Computed values

SrAlSn (space group P3m1); r2SCAN with the coupling to phonons; γ (r2SCAN): 2.80 mJ/(mol K²)
Zr$_{8}$N$_{7}$ (space group P4/mmm); r2SCAN with the coupling to phonons; γ (r2SCAN): 20.83 mJ/(mol K²)
LaZn$_{10}$Al (space group I4$_{1}$/amd); r2SCAN with the coupling to phonons; γ (r2SCAN): 12.70 mJ/(mol K²)
Mo$_{3}$As$_{2}$Te$_{2}$ (space group R3m); r2SCAN with the coupling to phonons; γ (r2SCAN): 15.16 mJ/(mol K²)
La$_{4}$As$_{3}$ (space group I$\bar{4}$3d); r2SCAN with the coupling to phonons; γ (r2SCAN): 34.72 mJ/(mol K²)
ZrMoGeC (space group P-6m2); r2SCAN with the coupling to phonons; γ (r2SCAN): 4.98 mJ/(mol K²)
PdSbAs (space group P2$_{1}$3); r2SCAN with the coupling to phonons; γ (r2SCAN): 2.31 mJ/(mol K²)
PbZr$_{2}$O$_{2}$ (space group I4/mmm); r2SCAN with the coupling to phonons; γ (r2SCAN): 9.63 mJ/(mol K²)
Tb$_{6}$IrSe$_{5}$ (space group C2/m); r2SCAN with the coupling to phonons; γ (r2SCAN): 24.39 mJ/(mol K²)
ZrNb$_{2}$C$_{3}$ (space group P$\bar{3}$m1); r2SCAN with the coupling to phonons; γ (r2SCAN): 7.38 mJ/(mol K²)
thorium dodecaboride (space group Fm$\bar{3}$m); r2SCAN with the coupling to phonons; γ (r2SCAN): 4.65 mJ/(mol K²)
Be4Si2C5 (space group P-3m1); r2SCAN with the coupling to phonons; γ (r2SCAN): 9.15 mJ/(mol K²)
WMo$_{3}$Re$_{4}$ (space group C2); r2SCAN with the coupling to phonons; γ (r2SCAN): 45.72 mJ/(mol K²)
Tm$_{2}$ReAl$_{3}$ (space group P6$_{3}$/mmc); r2SCAN with the coupling to phonons; γ (r2SCAN): 8.11 mJ/(mol K²)
TaPdPt$_{2}$ (space group Pmmn); r2SCAN with the coupling to phonons; γ (r2SCAN): 5.10 mJ/(mol K²)
Ti$_{3}$Nb$_{9}$AlSb$_{3}$ (space group R3); r2SCAN with the coupling to phonons; γ (r2SCAN): 104.34 mJ/(mol K²)